First-principles data

[harmonic transition-state theory on RPBE//rev-vdW-DF2] bond scission of adsorbed BHCl2 that gives BHCl* and Cl* on rhodium (111) (remark: further bonds break past the saddle): log10 of the forward rate constant in s⁻¹ (200 °C) = 11.4, log10 of the forward rate constant in s⁻¹ (300 °C) = 11.7, log10 of the forward rate constant in s⁻¹ (400 °C) = 11.9, log10 of the backward rate constant in s⁻¹ (300 °C, per site at unit coverages) = 10.4, log10 of the reaction probability per collision from the gas (300 °C) = -0.1
[harmonic transition-state theory on RPBE//rev-vdW-DF2] reaction Ir(EtCp)(CO)2* + O* → Ir(EtCp)(CO)* + CO2* on Ir(111) (remark: only an estimate, as no saddle converged): log10 of the forward rate constant in s⁻¹ (200 °C, per site at unit coverages) = 11.3, log10 of the forward rate constant in s⁻¹ (300 °C, per site at unit coverages) = 11.8, log10 of the forward rate constant in s⁻¹ (400 °C, per site at unit coverages) = 12.2, log10 of the backward rate constant in s⁻¹ (300 °C, per site at unit coverages) = 2.2
[harmonic transition-state theory on RPBE//rev-vdW-DF2] reaction of adsorbed Al(CH3)2 with adsorbed RuOF4 to form adsorbed Al(CH3)2F and RuOF3 on Ru(0001) (remark: no saddle, as the path falls straight to the products; a reactant or product has no intact minimum; further bonds break past the saddle): log10 of the forward rate constant in s⁻¹ (200 °C, per site at unit coverages) = 12.6, log10 of the forward rate constant in s⁻¹ (300 °C, per site at unit coverages) = 12.6, log10 of the forward rate constant in s⁻¹ (400 °C, per site at unit coverages) = 12.6
[harmonic transition-state theory on RPBE//rev-vdW-DF2] bond scission of adsorbed CCHCHCHC that gives CCHCHCC* and H* on molybdenum (110): log10 of the forward rate constant in s⁻¹ (200 °C) = 6.5, log10 of the forward rate constant in s⁻¹ (300 °C) = 7.6, log10 of the forward rate constant in s⁻¹ (400 °C) = 8.4, log10 of the backward rate constant in s⁻¹ (300 °C, per site at unit coverages) = 4.0
[harmonic transition-state theory on rev-vdW-DF2] SiFI_ad → SiI_ad + F_ad on RhSi(011) (MnP-type, Si-terminated, axes b < a < c) (remark: this method missed its lab check on barriers): log10 of the forward rate constant in s⁻¹ (200 °C) = 7.0, log10 of the forward rate constant in s⁻¹ (300 °C) = 8.0, log10 of the forward rate constant in s⁻¹ (400 °C) = 8.6, log10 of the backward rate constant in s⁻¹ (300 °C, per site at unit coverages) = 8.5
[harmonic transition-state theory on r²SCAN+rVV10//rev-vdW-DF2] formation of SiHBr* and an adsorbed hydrogen atom from SiH2Br* on silicon-terminated C49-type TiSi2(021) (Miller indices for a < c < b) (remark: the same calculation in rev-vdW-DF2 missed its lab check on barriers; the barrier may be too low, as DFT didn't follow the whole path): log10 of the forward rate constant in s⁻¹ (200 °C) = 7.3, log10 of the forward rate constant in s⁻¹ (300 °C) = 8.4, log10 of the forward rate constant in s⁻¹ (400 °C) = 9.1, log10 of the backward rate constant in s⁻¹ (300 °C, per site at unit coverages) = 5.4
[harmonic transition-state theory on r²SCAN+rVV10//rev-vdW-DF2] reaction HCl* + O* → OH* + Cl* on Si-terminated hexagonal MoSi2(10-11) (remark: the same calculation in rev-vdW-DF2 missed its lab check on barriers): log10 of the forward rate constant in s⁻¹ (200 °C, per site at unit coverages) = 7.9, log10 of the forward rate constant in s⁻¹ (300 °C, per site at unit coverages) = 8.5, log10 of the forward rate constant in s⁻¹ (400 °C, per site at unit coverages) = 8.9, log10 of the backward rate constant in s⁻¹ (300 °C, per site at unit coverages) = -1.6
[harmonic transition-state theory on optB88-vdW//rev-vdW-DF2] loss of one I atom from adsorbed SiHI2 to the surface, forming SiHI* and I*, on Si-terminated CoSi2(111) (remark: the same calculation in rev-vdW-DF2 missed its lab check on barriers): log10 of the forward rate constant in s⁻¹ (200 °C) = 11.8, log10 of the forward rate constant in s⁻¹ (300 °C) = 11.9, log10 of the forward rate constant in s⁻¹ (400 °C) = 12.0, log10 of the backward rate constant in s⁻¹ (300 °C, per site at unit coverages) = 8.4